{"formula": "rutile-structured TiO2 with Ti-site co-substitution of 1 Al and 1 Ta per 8-f.u. supercell", "case": "lowest arrangement found, (110) film clamped to the lattice of RuO2, space group Cm, the ideal rutile cell's axes a ≤ b, single domain at 0 K and fixed strain", "xc": "DFT-LDA", "remark": "the same calculation in r2SCAN+rVV10 missed its lab check; for one orientation of the dopants; seems to include a switch that may be irreversible; the cell is polar, so this may be a frozen ferroelectric's response; undoped rutile TiO2 comes out much too soft", "out-of-plane dielectric constant between fields of ±1 MV/cm": 188, "electric-field-induced polarisation at 1 MV/cm along the stiffer of the two film-normal directions [μC cm⁻²]": 9.75, "out-of-plane W_st at 1 MV/cm (stiffer field polarity) [J/cm³]": 5.06}
{"formula": "amorphous mixed oxide of indium, gallium and zinc in the atomic proportions 1:3:2", "case": "O atom (neighbours Ga at 1.82 Å (which has 4 O), Ga at 1.87 Å (4 O), In at 2.15 Å (5 O)), defect-free, quenched sample 7", "xc": "r2SCAN ΔSCF", "remark": "not checked against measurements; a learned potential made the glass", "O 1s core-level binding energy shift relative to the O average in the defect-free film [eV]": 0.13}
{"formula": "monoclinic HfO2", "case": "substitutional Te on the O site (TeO), on the O site with 4 Hf neighbours at a mean 2.20 Å, net spin 0 μB at charge +4 and 1 μB at charge +3", "xc": "HISS + one-dimensional multiphonon theory with HSE06 coupling", "remark": "it has rearranged away from the named sites; one charge is never the lowest (negative U); an unsure charge correction; from an extrapolated curve; other routes probably dominate; such values missed their lab check badly, and real capture can be far faster", "direct multiphonon electron capture cross-section at 300 K, charge state +4 [cm²]": 6e-19}
{"formula": "copper at the Σ5 (310)[001] symmetric tilt grain boundary in bcc molybdenum", "case": "most stable interstitial site, one solute atom per 0.78 nm²", "xc": "r2SCAN meta-GGA", "remark": "this method missed its lab check", "solute binding energy relative to a substitutional site in bulk Mo, negative if bound [eV]": -0.01}
{"formula": "Mg-doped zinc-blende ZnO (4.17% of cations replaced)", "case": "stress-free, one quasi-random Zn46Mg2O48 cell", "xc": "r2SCAN+rVV10", "average Bader charge of Zn [e]": 1.28, "average Bader charge of Mg [e]": 1.73, "average Bader charge of O [e]": -1.30}
{"formula": "the reaction CH3NCH* → CH3N* + CH* on Al/Sc-terminated Al3Sc(111)", "xc": "r2SCAN+rVV10//rev-vdW-DF2", "remark": "the same calculation in rev-vdW-DF2 missed its lab check", "E_a from the adsorbed reactant [eV]": 0.77}
{"formula": "a-SiO2 with an OH site density of 4.1 sites/nm²", "case": "tetrakis(dimethylamido)molybdenum adsorbed, 1.45 nm² cell, gas at 10 Pa", "xc": "transition-state theory on rev-vdW-DF2//r2SCAN+rVV10", "remark": "not checked against measurements; one patch of a glass that a learned potential made; the slab has a lower form", "log10 of the equilibrium fractional coverage by the intact molecule at 250 °C, ignoring reactions": -4.0}
{"formula": "gaseous GeF2(OH)2", "xc": "PBE0-D3(BJ)", "molecular dipole [D]": 0.04, "HOMO eigenvalue [eV]": -10.29, "computed ε_LUMO − ε_HOMO [eV]": 8.97, "zero point energy [kJ mol⁻¹]": 85.1, "S°(298 K) [J/(mol K)]": 346, "calculated harmonic wavenumber of the strongest IR absorption band [cm⁻¹]": 3896}
{"formula": "Al", "sg": "Fm-3m, cubic", "case": "pair of O atoms occupying interstitial sites, 108-site supercell", "xc": "RPBE on rescaled r2SCAN geometries", "remark": "not checked against measurements; takes r2SCAN's k-mesh correction, which is too large for this functional", "E_bind for the most energetically favourable geometry found (positive if bound) [eV]": 0.282}
{"formula": "single S-for-Ir substitution 3.5 Å under the terminating Si plane of IrSi(011)", "case": "axes b < a < c", "xc": "r2SCAN+rVV10 on rescaled rev-vdW-DF2 geometries", "remark": "the same calculation in rev-vdW-DF2 missed its lab check on pure metals; a whole plane shifted sideways, so it may depend on the slab's size", "substitution energy of S for Ir (S referenced to gas-phase H2S minus H2, Ir to solid Ir) [eV]": 2.32}
{"formula": "solid C2H4Cl6Ge2 (SMILES [Cl][Ge]([Cl])([Cl])[CH2][CH2][Ge]([Cl])([Cl])[Cl])", "case": "molecular crystal, space group P21/c, 2 formula units per primitive cell, hypothetical packing copied from the Si analogue", "xc": "rev-vdW-DF2", "calculated density [g/cm3]": 2.293, "lattice parameter (unique axis) [Å]": 9.528, "wavenumber of the lowest-lying optical phonon at the Brillouin zone center [cm⁻¹]": 29}
{"formula": "OH- and NH-terminated β-Si3N4(0001) (6.0 OH/nm², 6.0 NH/nm²)", "case": "Hf(NO3)4 adsorbed, 1.50 nm² cell", "xc": "r2SCAN+rVV10", "remark": "not checked against measurements; includes a surface proton's move; the slab has a lower form", "molecular adsorption energy, E(surface + molecule) − E(surface) − E(molecule) [eV]": -1.85}
{"formula": "gaseous Sc(SiH3)3⁺", "case": "doublet, rearranged, cation of: tris(silyl)scandium", "xc": "ωB97X-D3(BJ)", "shortest Sc–Si distance [Å]": 2.677}
{"formula": "Ru(0001) slab with an ordered (2×2) overlayer of O adatoms in threefold hcp positions (¼ monolayer)", "case": "surface Ru atom (bonded to O and 9 Ru, and to Mo of the adsorbate; 1.2 Å below the adsorbate-free surface's top heavy atom) beside intact adsorbed Mo(NMe2)4, coverage 0.99 per nm²", "xc": "RPBE ΔSCF on r2SCAN+rVV10 geometries", "remark": "its lab check passed, but had no case like this; partly dissociated, with a bond stretched by over 18%", "BE(Ru 3d5/2) relative to the Fermi edge with single-line experimental calibration [eV]": 280.15, "Ru 3d5/2 chemical shift referenced to the substrate's own Ru 3d5/2 line [eV]": 0.15}
{"formula": "the aqueous cleavage of the In-O bond of In(OH)2(H2O)-OGa(OH)2(H2O) (a cluster model of an oxide of In, Ga, Zn or Sn, such as IGZO or ITO) by H2O2 (keeping its O-O bond)", "case": "3 further explicit waters, etchant at 1 mol/L, a path on which the metal first binds the new group", "xc": "r2SCAN-D4/SMD//B3LYP-D4", "remark": "this method missed its lab check; includes the metal's uptake of water; the metal may hold too few waters; forms with a further bridge, which can be much lower, were left out", "Gibbs energy ΔG of the post-reactive complex relative to the reactants at infinite separation (25 °C) [kJ mol⁻¹]": -29.3}
{"formula": "amorphous InGaZnO4 (cooled at 270 K/ps)", "case": "O atom (bonded to 3 Ga; 2.68 Å from the defect) at interstitial H (charge -1; as H on metal; nearest metals Ga at 1.6 Å, Ga at 2.3 Å, In at 2.5 Å, Ga at 3.0 Å and Ga at 3.2 Å)", "xc": "r2SCAN meta-GGA", "remark": "not checked against measurements; a learned potential made the glass; usually not the lowest form at this charge; without the cell's charged background, about 0.2 eV higher per unit of positive charge; with the core hole its sign may differ", "initial-state ΔBE(O 1s) vs. the O mean in the defect-free film [eV]": 0.87, "O 1s binding energy shift without final-state effects, relative to the same atom in the absence of the defect [eV]": -0.04}
{"formula": "Gd-doped wurtzite Al0.83Sc0.17N with Gd on 4.17% of cation sites", "case": "stress-free, one quasi-random Al38Sc8Gd2N48 cell", "xc": "r2SCAN meta-GGA", "remark": "the same calculation in r2SCAN+rVV10 missed its lab check", "electromechanical coupling coefficient k_t² [%]": 10.9}
{"formula": "single Fe atom on free-standing ML 1H-WSe2 with an in-plane Se divacancy, both vacancies in the top face at adjacent sites", "xc": "HSE06+rVV10 on r2SCAN+rVV10 geometries", "remark": "not checked against measurements", "activation energy for passing through the sheet from above, starting from the landing site [eV]": 3.33, "ΔE‡ for upward passage through the sheet, relative to the landing site on the lower face [eV]": 1.15}
{"formula": "gaseous Zr(SH)", "case": "name: (sulfanyl)zirconium", "xc": "binary-encounter-Bethe (BEB) theory on Hartree-Fock orbitals with an ωB97M-V threshold", "remark": "not checked against measurements; Hartree-Fock's electronic state may differ from DFT's; a ground state's spin is unsure", "total electron-impact ionization cross section at 50 eV [Å²]": 10.8, "total electron-impact ionization cross section at 70 eV [Å²]": 10.6, "total electron-impact ionization cross section at 100 eV [Å²]": 9.66, "total electron-impact ionization cross section at 200 eV [Å²]": 7.10, "total electron-impact ionization cross section at 500 eV [Å²]": 3.95, "total electron-impact ionization cross section at 1000 eV [Å²]": 2.35}
{"formula": "reaction CH2CHCHCHO* + O* → CH2CHCHCO* + OH* on the Rh(211) surface", "xc": "harmonic transition-state theory on r2SCAN+rVV10//rev-vdW-DF2", "remark": "the same calculation in rev-vdW-DF2 missed its lab check on barriers; the slab's lower magnetic state isn't used", "log10 of the forward rate constant in site⁻¹ s⁻¹ at 200 °C and unit coverages": -2.3, "log10 of the forward rate constant in site⁻¹ s⁻¹ at 300 °C and unit coverages": 0.3, "log10 of the forward rate constant in site⁻¹ s⁻¹ at 400 °C and unit coverages": 2.2, "base-10 logarithm of the per-site reverse rate constant in s⁻¹ at 300 °C and unit coverages": -0.6}
{"formula": "clean 2×1-reconstructed Si(001) surface", "case": "band of the bend of SiH bonded to three Si (2 modes per cell) at the reacting site after the step Si2H6(g) → Si2H5* + H* (at neighbouring atoms of two dimers in one row (bare Si and bare Ge)), 2.4 nm² cell", "xc": "r2SCAN+rVV10", "remark": "the product may have lower forms", "harmonic band position averaged over modes with intensities as weights [cm⁻¹]": 624, "harmonic frequency with H replaced by D [cm⁻¹]": 458}
{"formula": "amorphous In-Ga-Zn oxide (In:Ga:Zn = 4:2:3)", "case": "O atom (bonded to 3 In and 1 Ga; to 3 In without the defect; 3.32 Å from the defect) at an O vacancy (charge +2; the missing O was bonded to 2 In, 1 Ga and 1 Zn; nearest metals Zn at 1.8 Å, Ga at 2.5 Å, In at 2.6 Å, In at 2.7 Å and Zn at 3.5 Å)", "xc": "r2SCAN meta-GGA", "remark": "such values missed their lab check; a learned potential made the glass; the structure isn't a minimum in HSE06", "C_Q (e²qQ/h) of ¹⁷O [MHz]": 1.32, "asymmetry η_Q of the quadrupole coupling tensor": 0.86}
{"formula": "loss of one O atom from adsorbed WOF4 to the W(110) surface, leaving WF4* and O*", "xc": "optB88-vdW//rev-vdW-DF2", "remark": "the same calculation in rev-vdW-DF2 missed its lab check", "E_a from the adsorbed reactant [eV]": 0.15, "TS energy vs. gas-phase reactant [eV]": -2.75}
{"formula": "the aqueous equilibrium [Au(CH4N2S)(H2O)]⁺ + CH4N2S ⇌ [Au(CH4N2S)2]⁺ + H2O", "case": "ligand, in any protonation state: thiourea", "xc": "PBE0-D3(BJ)/SMD//B3LYP-D4 with 12 explicit outer waters", "remark": "the same calculation in ωB97M-V/SMD missed its lab check; the method's mean absolute error on like measurements is 2.2 log units; a structure keeps a stray imaginary mode", "decadic logarithm of the complexation constant at 25 °C": 11.9}